First-principles data

Crystal & Symmetry & Theory & Remark & Highest optical phonon frequency at Γ [cm-1] \\
\hline
MgCdTe$_{2}$ & P3m1 & r²SCAN+rVV10 & without LO-TO splitting & 221 \\
LaGa(PO4)2 & P-3 & DFT (r2SCAN) & without LO-TO splitting & 1111 \\
Li$_{3}$(N$_{2}$H$_{4}$)(BH$_{4}$)$_{3}$ & P2$_{1}$ & DFT (r2SCAN) & has imaginary modes; without LO-TO splitting & 3490 \\
Ba$_{2}$Zn$_{2}$As$_{3}$ & C2/m & r²SCAN+rVV10 & without LO-TO splitting & 238 \\
Ca2NbWN5 & Cmc21 & DFT (r2SCAN) & without LO-TO splitting & 940 \\
PbSe$_{2}$ & Pa$\bar{3}$ & r²SCAN+rVV10 & without LO-TO splitting & 271 \\
Rb$_{2}$CuCl$_{4}$·2H$_{2}$O & P4$_{2}$/mnm & DFT (r2SCAN) & has imaginary modes; without LO-TO splitting & 3414 \\
Mg$_{2}$TeS & P3m1 & r²SCAN+rVV10 & without LO-TO splitting & 351 \\
CdC$_{10}$N$_{2}$H$_{8}$I$_{2}$ & Cmmm & r²SCAN+rVV10 & has imaginary modes; without LO-TO splitting & 3205 \\
LaSiBO5 & P3121 & DFT (r2SCAN) & has imaginary modes; without LO-TO splitting & 1131 \\
C$_{16}$H$_{12}$MnN$_{2}$O$_{4}$ & P$\bar{1}$ & r²SCAN+rVV10 & without LO-TO splitting & 3201 \\
AgWO4 & P2/c & DFT (r2SCAN) & has imaginary modes; without LO-TO splitting & 854 \\